Calculated properties

compound, space group, case, method, computed band gap [eV]
Ba3MgO4, Pm-3m, -, HSE06, 1.69
Rh3Cu6InSn2, C2/m, -, HISS, 0.00
tetragonal AgCd2InS4, I-42m, (001) in-plane biaxial strain of -3%, DD-r2SCANH, 2.13
triclinic Ag2InGaSSe3, P1, -, PBEsol, 0.21
tetragonal Pd2AgAl, P4/mmm, -, PBEsol+SOC, 0.00
AgPdCuSn, I-4m2, -, vdW-DF2, 0.00
CsCl2, I4/mmm, "-1.5% uniaxial strain along [100], other dimensions held", HSE06, 3.33
orthorhombic InGaAs2O8, Immm, -, HISS, 3.84
SrNbO3, P4/mbm, -, HISS, 0.00
Zr2SiAsTe2, P-4m2, -, vdW-DF-cx, 0.00
tetragonal AlZr2Ti, P4/mmm, lattice parameters set to MgZr2Ti values, TPSS, 0.00
KGdTe2, R-3m, +0.8% uniaxial strain along [0001], HSE06, 1.73